Within r2SCAN, an In atom (bonded to 6 O; to 5 O without the defect; 2.73 Å from the defect) at interstitial H (charge -1; as a hydroxyl; nearest metals Ga at 2.6 Å, In at 2.7 Å, In at 2.7 Å, In at 2.9 Å and Zn at 3.0 Å) in amorphous InGaZnO4 of low density (5.24 g/cm³) (remark: such values missed their lab check, which had only other elements; a learned potential made the glass; metals trap two of the electrons, and in HSE06 such forms are almost never as stable as charge +1; includes a lasting rearrangement of the glass; the sign means little, as η is near 1) is found to have a C_Q(¹¹⁵In) of 167 MHz and a η (EFG) of 0.99.